Calculated properties

β-phase Si3N4(0001) at coverages of 6.0 NH2 nm⁻² and 6.0 NH nm⁻², reaction N-Zr(C5H5)(NMe2)2* + NH3 + NH3 → N-Zr(C5H5)(NH2)(NMe2)* + HNMe2 + NH3 (co-reactant's ligand exchange; following N-H* + ZrCp(NMe2)3 → N-Zr(C5H5)(NMe2)2* + HNMe2; the grafted Zr is bonded to one NH of the surface), 1.50 nm² cell | HSE06-D3(BJ)//r2SCAN+rVV10 | calculated pre-reaction bandgap of the thin slab with surface states included: 4.11 eV | ε_HOMO of the starting slab relative to the vacuum level: -4.94 eV | energy of the slab's lowest unoccupied state relative to the vacuum level before reaction: -0.82 eV | calculated E_gap (thin slab, incl. surface states, TS): 3.84 eV | calculated thin-slab E_g including surface states after reaction and desorption of any gaseous byproduct: 4.19 eV | ε_HOMO of the product slab relative to the vacuum level after removal of any volatile product: -5.02 eV
the reaction Rh(EtCp)(chd)* + O* → Rh(cyclo[CH2CHCHCHCHCH])(EtCp)* + OH* on Rh(100), chd: 1,3-cyclohexadiene | r2SCAN+rVV10//rev-vdW-DF2 (remark: the same calculation in rev-vdW-DF2 missed its lab check) | activation energy relative to the separately adsorbed reactants: 1.76 eV
a-InGaZnO (In:Ga:Zn = 3:2:1), Ga atom (bonded to 4 O at 1.81 to 1.88 Å), defect-free, quenched sample 3 | LAK on r2SCAN geometries (remark: such values missed their lab check; a learned potential made the glass; the sign means little, as η is near 1) | ⁷¹Ga C_Q: -12.2 MHz
Na on Ta's site in amorphous Ta39Al14N47, mean over sites | PBEsol on r2SCAN geometries (remark: not checked against measurements; a learned potential made the glass) | substitutional energy with respect to bulk sodium and bulk tantalum: 1.74 eV
gaseous Rh(Me-amd)2, name: bis(N,N'-dimethylacetamidinato)rhodium | G0W0@ωB97X-D3(BJ)//ωB97X-D3(BJ) (remark: not checked against measurements) | binding energy of occupied level 25, counted from the highest, with levels of like energy grouped: 16.0 eV | binding energy of occupied level 26, counted from the highest, with levels of like energy grouped: 16.1 eV | binding energy of occupied level 27, counted from the highest, with levels of like energy grouped: 17.0 eV | binding energy of occupied level 28, counted from the highest, with levels of like energy grouped: 20.8 eV | binding energy of occupied level 29, counted from the highest, with levels of like energy grouped: 22.7 eV | binding energy of occupied level 30, counted from the highest, with levels of like energy grouped: 23.5 eV
Al(CH3)2Cl* → Al(CH3)2* + Cl* on the Al-terminated Al3Ta(110) surface with 8.6 CH3O/nm² preadsorbed, 1.4 nm² cell | optB88-vdW//rev-vdW-DF2 (remark: the same calculation in rev-vdW-DF2 missed its lab check on clean surfaces' barriers; the layer has a lower arrangement that the search missed; the saddle has no imaginary mode on a rigid slab; the surface itself rearranges; the layer rearranges into a higher form than its reference, and a lower one may exist) | transition-state energy relative to the gas-phase reactant: 1.36 eV
α-cristobalite SiO2(101) with 4.9 single silanols per nm², O atom (in C2H6ClO3Si; bonded to 2 O) of the adsorbed product of the step O-SiMe2Cl* + O3 → O-SiMeCl(OOOMe)* (earlier: SiMe2Cl2 binds at O-H and loses Cl as HCl), coverage 0.61 per nm² | r2SCAN on r2SCAN+rVV10 geometries (remark: the product may have lower forms; less sure, as electrons probably drifted into a level that the hole pulls down) | QTAIM charge of O in the presence of the core hole, including the hole's charge: 0.01 e | change in adsorbate Bader electron population from the ground state to the core-hole state (overestimates electron transfer): 0.08
a-InGaZnO (In:Ga:Zn = 10:1:1), Ga atom (neighbours O at 1.80, 1.82, 1.87 and 1.87 Å; nearest metal Zn at 3.03 Å), defect-free, quenched sample 6 | HSE06 ΔSCF on r2SCAN geometries (remark: not checked against measurements; a learned potential made the glass) | ΔE_B(Ga 2p) with respect to the pristine-film Ga average: -0.23 eV
aqueous reaction of water with the AlP model cluster Al(OH)2(H2O)-PH2 that breaks the Al–P bond, 3 further explicit waters, in pure water, hydrolysis | r2SCAN-D4/SMD//B3LYP-D4 (remark: this method missed its lab check; the change with temperature is unreliable; the metal has fewer neighbors than in many solids, so may react far more easily than its film; the metal may hold too few waters; ωB97M-V's barriers on metals are below measured ones) | log10 of the reaction rate per bond in 1/s from the Eyring equation for pure water at 80 °C: 5.8 | log10 of the reaction rate per bond in 1/s from the Eyring equation for pure water at 160 °C: 7.0
Zn atom dissolved interstitially in amorphous MgSiO3, charge +1, Fermi level at mid-gap, mean over cells' lowest sites | r2SCAN+rVV10 on r2SCAN geometries (remark: not checked against measurements; a learned potential made the glass) | E_sol (ref. bulk Zn): 0.58 eV | E_sol vs. isolated Zn atom: -1.10 eV
HfC (space group Fm-3m), dissolved Os, rich limits set by the pure elements or spontaneous vacancies, ignoring other compounds | optB86b-vdW on r2SCAN geometries (remark: the same calculation in r2SCAN missed its lab check) | equilibrium activation energy for diffusion by the C vacancy mechanism, relative to its most stable site (Hf-rich limit): 4.91 eV | equilibrium E_a for C-vacancy-assisted diffusion from the ground-state site, C-rich: 9.16 eV
cation-codoped polar orthorhombic ZrO2 containing Zn (3.12% of cation sites) and Mo (3.12% of cation sites), stress-free, one quasi-random Zr30ZnMoO64 cell, uniform polarization reversal with oxygen crossing the cation planes, through Pbcm | DFT (LDA) (remark: not checked against measurements) | polarisation switching barrier: 124.3 meV per formula unit | end-point energy difference of the switching path (final minus initial) at fixed dopant arrangement: -0.7 meV per formula unit | spontaneous polarisation along c, taken as half the switched charge: 67.3 μC/cm2
CuAl2 intermetallic (space group I4/mcm), free-standing (110) slab, 3.11 nm thick,, 29 atomic layers, both faces Al-terminated and cut 1.35 Å above the next Al layer, with 4.9 O atoms/nm² adsorbed in an ordered layer on the top face, 300 K, current along [1-1-1] | DFT (r2SCAN) (remark: not checked against measurements) | G_ball/W: 23.9 G₀/nm | ballistic conductance per unit cross-sectional area: 0.596 ×10¹⁵ S/m² | per-area ballistic conductance ratio (G/A)/(G/A)_bulk: 0.624 | conductivity ratio σ/σ_bulk assuming equal, constant relaxation times: 0.446 | ballistic conductance relative to the clean film along the same crystal direction: 0.756
SiMe2(NMe2)2 adsorbed on a free monolayer of WS2, coverage 0.72 per nm², intact | r2SCAN+rVV10 | slab deformation energy: 0.00 eV | E_def(adsorbate): 0.08 eV | interaction energy between the deformed adsorbate and the deformed surface: -0.61 eV | nonlocal dispersion contribution to the adsorption energy: -0.47 eV
amorphous In-Ga mixed oxide with a molar In-to-Ga ratio of 3:1, In atom (neighbours O at 2.10, 2.17, 2.17, 2.23 and 2.23 Å; H at 1.92 Å; nearest metal In at 3.15 Å; 1.92 Å from the defect) at an O vacancy holding one H (charge +1; as H on metal; the missing O was bonded to 3 In and 1 Ga; nearest metals In at 2.1 Å, Ga at 2.2 Å, In at 2.2 Å, In at 2.5 Å and In at 3.4 Å) | DFT (r2SCAN) (remark: such values missed their lab check, which had only other elements; a learned potential made the glass) | ¹¹⁵In NMR quadrupolar coupling parameter C_Q: 125 MHz | quadrupolar asymmetry parameter η_Q: 0.72
ferroelectric orthorhombic HfO2, hafnium-site scandium, charge +1, spin 1, about C1 symmetry, nucleus: O with 2 Hf at 2.03 to 2.13 Å and 1 Sc at 2.13 Å, 2.65 Å from the atom with the most spin | DD-PBE0 on HSE06 geometries (remark: a lower, rearranged state exists; the electron may be partly the host's own) | isotropic hyperfine parameter a for ¹⁷O: -5.72 MHz | electron–nuclear dipolar coupling constant T for ¹⁷O (A∥ = A_iso + 2T): -4.13 MHz | ¹⁷O C_Q: -1.35 MHz | Voronoi atomic spin population ρ: 0.075 electrons
amorphous Ga-Zn oxide (Ga:Zn = 2:1), O atom (neighbours Ga at 1.85 Å (which has 4 O), Ga at 1.86 Å (4 O), Ga at 1.93 Å (3 O); 3.13 Å from the defect) at an O vacancy (charge 0; the missing O was bonded to 3 Ga; nearest metals Ga at 1.4 Å, Ga at 1.6 Å, Ga at 2.3 Å, Ga at 3.4 Å and Zn at 3.4 Å) | r2SCAN with a full core hole (remark: such values missed their lab check; a learned potential made the glass) | shift in the O K-edge absorption threshold with respect to the same atom without the defect: -0.38 eV | O K-edge XAS centroid shift vs. the same atom in the defect-free structure: -0.07 eV
zinc-blende ZnSe (space group F-43m), Al on Zn's site next to a vacancy of Zn, charge -1, Cs symmetry, local vibrational mode: the 3rd highest of 3 | RPBE at r2SCAN's lattice | vibrational wavenumber in the harmonic approximation using a cell with 64 sites and a single k point: 331 1/cm
the aqueous cleavage of the Si-Ge bond of Si(SiH3)2(OH)-GeH3 (a cluster model of SiGe) by HF2⁻, 3 further explicit waters, etchant at 1 mol/L, associative path | B3LYP-D4/C-PCM (remark: this method missed its lab check; ωB97M-V's barriers for Ge and SiGe are far above those from measured etch rates) | Gibbs free energy increase at 25 °C between the two points that define the ωB97M-V barrier: 61.5 kJ mol⁻¹
the second transition state in the aqueous cleavage of the Si-N bond of SiF3-NHSiH3 (a cluster model of silicon nitride) by H3PO4, 2 further explicit waters, etchant at 1 mol/L, associative path; at this point: H transfer | ωB97M-V/SMD//B3LYP-D4 | Wiberg bond index of the Si–N bond to the leaving group: 0.65 | IAO charge on the central Si atom: 1.99 e | q_IAO(leaving N): -1.10 e
a-InGaZnO (In:Ga:Zn = 2:3:1), O atom (bonded to 3 Ga; 2.45 Å from the defect) at an O vacancy (charge 0; the missing O was bonded to 2 Ga and 1 Zn; nearest metals Ga at 0.9 Å, Ga at 2.0 Å, Zn at 2.2 Å, Zn at 2.9 Å and Ga at 3.2 Å) | DFT (r2SCAN) (remark: such values missed their lab check; a learned potential made the glass; includes a lasting rearrangement of the glass) | C_Q(¹⁷O): 5.35 MHz | quadrupolar asymmetry parameter η_Q: 0.52
cubic SrTiO3 (Pm-3m) with Ta on 12.5% of the Ti sites (2.1×10²¹ cm⁻³), periodic array of neutral dopants, at the undoped r2SCAN lattice, no spin-orbit coupling | TASK on r2SCAN geometries (remark: the same calculation in HSE06 missed its lab check; forms that distort the whole host were lower) | E_F − E_V: 3.222 eV | electron conductivity effective mass: 0.775 m₀ | ω_p (unscreened): 1.93 eV
HfZrO4 (hafnium zirconium oxide) (space group Pc), defect pair of hafnium-site scandium and an oxygen vacancy, on the O site with 2 Hf + 2 Zr neighbours at a mean 2.19 Å, net spin 1 μB at charge -2 and 0 μB at charge -3, in a metastable form at charge -3 | DFT (r2SCAN) (remark: the pair isn't bound at some charges; one charge would lose its carrier to a band; such barriers missed their lab check, and real ones can be far lower) | classical electron capture barrier at charge -2 from the configuration coordinate diagram: 0.29 eV
amorphous In-Ga mixed oxide with a molar In-to-Ga ratio of 1:5, O atom (neighbours Ga at 1.82 Å (which has 4 O), Ga at 1.97 Å (4 O), In at 2.10 Å (5 O); 2.28 Å from the defect) at an O vacancy (charge +2; the missing O was bonded to 1 In and 2 Ga; nearest metals Ga at 2.2 Å, In at 2.3 Å, Ga at 2.7 Å, Ga at 2.9 Å and Ga at 3.3 Å) | LAK ΔSCF on r2SCAN geometries (remark: not checked against measurements; a learned potential made the glass; without the cell's charged background, about 0.2 eV higher per unit of positive charge) | ΔE_B(O 1s) with respect to the pristine-film O average: 0.73 eV
θ-Al2O3 (space group C2/m), defect pair of oxygen-site fluorine and aluminum-site hafnium, in its lowest form at each charge | DD-r2SCAN (remark: not checked against measurements) | minimum principal component of the elastic dipole tensor for q = 0 (positive = expansive): 11.6 eV | intermediate principal elastic dipole component, charge 0 (sign convention: positive = expansive): 15.7 eV | largest principal value of the elastic dipole tensor in charge state 0 (positive for lattice expansion): 25.6 eV
rutile GeO2, defect pair of germanium-site silicon and hydrogen in an interstitial position, charge +1, Cs symmetry | HSE06 at r2SCAN's lattice | H–O bond length at the defect: 0.983 Å | H...O separation between the hydrogen of the defect and the closest acceptor it points towards: 1.956 Å | interatomic distance d_Si–O from the defect Si, averaged over 3 adjacent O atoms: 1.750 Å
4H-SiC, defect pair of silicon-site vanadium and hydrogen in an interstitial position, 4H polytype, charge -2, spin 1, on the quasi-cubic site of Si, about Cs symmetry, nucleus: Si with 4 C at 1.83 to 1.90 Å, 3.16 Å from the atom with the most spin, mean of 3 alike | hybrid DFT (HSE06) | Voronoi atomic spin population ρ: 0.007 electrons | s-orbital spin population in the atom's PAW sphere: 0.003 electrons | integrated p spin density inside the atomic PAW sphere: 0.003 electrons
formation of C* and O* from surface-bound CO on the (110) facet of Mo with preadsorbed Cl at an areal density of 8.9 nm⁻², 1.12 nm² cell | rev-vdW-DF2 (remark: this method missed its lab check on clean surfaces' barriers; the barrier may be too high, as the path starts above the reactants' lowest state) | E_a from the adsorbed reactant: 1.36 eV | E_TS(covered) − E_TS(clean), both relative to the gas phase: 1.39 eV
(OH + H)/GaAs(110) at full coverage (one OH atop each surface Ga, one H atop each surface As), band of the symmetric Si-C stretch of CH3 bonded to Si (one mode per cell) at the reacting site after the step O-H* + SiMe3(NMe2) → O-SiMe3* + HNMe2, 1.4 nm² cell | r2SCAN+rVV10 (remark: the product may have lower forms) | mean length of the bonds involved in the stretch: 1.869 Å | bond-projected interatomic force constant in Cartesian coordinates: 14.6 eV/Å²
amorphous In-Zn mixed oxide with a molar In-to-Zn ratio of 2:1, O atom (bonded to 3 In and 1 Zn; 2.66 Å from the defect) at an O vacancy holding one H (charge +1; as H on metal; the missing O was bonded to 3 In; nearest metals In at 2.1 Å, In at 2.2 Å, In at 2.5 Å, Zn at 3.1 Å and Zn at 3.1 Å) | LAK on r2SCAN geometries (remark: such values missed their lab check; a learned potential made the glass) | C_Q(¹⁷O): 1.13 MHz
GaAl7N8 (gallium aluminum nitride) (space group Cm), gallium-site palladium, an ordered alloy, with the pure elements as reservoirs | hybrid DFT (HSE06) (remark: a hybrid suits this metal reservoir poorly; not checked against measurements) | E_form (E_F at midgap): 5.26 eV | most stable charge state with the Fermi level at midgap: -1 e | defect formation energy of the +2 charge state for E_F at the valence band edge: 4.18 eV | defect formation energy of the +1 charge state for E_F at the valence band edge: 4.34 eV | defect formation energy of the 0 charge state for E_F at the valence band edge: 5.40 eV | defect formation energy of the -1 charge state for E_F at the valence band edge: 7.87 eV
monoclinic ZrO2 (space group P2_1/c), zirconium-site gold, net spin 1 μB at charge -2 and 0 μB at charge -3, in a metastable form at charge -3 | hybrid DFT (HSE06) (remark: such energies were too low in their lab check) | vertical transition energy for radiative electron capture, initial charge state -2: 0.33 eV | vertical photoionisation energy for electron release from charge state -3: 3.12 eV